Calculated properties

Formula & Space group & Theory & Heat of formation [eV/atom] & lab value \\
\hline
Fe3Co4Ge2 & P-3m1 & r²SCAN & -0.16 & - \\
CsSmCdS3 & Cmcm & r²SCAN & -1.68 & - \\
ZnBeO2 & Pna21 & vdW-DF3-opt2 & -2.24 & - \\
BaO2 (barium dioxide) & Pa-3 & r²SCAN & -1.90 & BaO2 (tetragonal, I4/mmm): formation enthalpy = -644 kJ/mol, or -2.22 eV/atom \\
CaMg2Ga2N4 & Cm & HSE06 & -0.69 & - \\
CsMgScS3 & Cmcm & r²SCAN & -1.85 & - \\
BeB2C2 & Pmmn & HSE06 & -0.13 & - \\
Nb2AlB6 & P6/mmm & r²SCAN+rVV10 & -0.53 & - \\
Ni4Ga3Si & R3 & r²SCAN & -0.43 & - \\
Ag3TaTe2Se2 & Cmm2 & r²SCAN+rVV10 & -0.33 & - \\
Cu2ZnSiSe2S2 & C2 & r²SCAN+rVV10 & -0.57 & - \\
RhPBr2 & P3m1 & HSE06+D3 & -0.68 & - \\
YIn2Se4 & R-3m & r²SCAN+rVV10 & -1.10 & - \\
ScSbS3 & P21/m & r²SCAN+D4 & -1.22 & - \\
Hf3B4 & Immm & r²SCAN & -0.92 & - \\
Dy2(SeO4)3 & Pbcn & HSE06 & -1.67 & - \\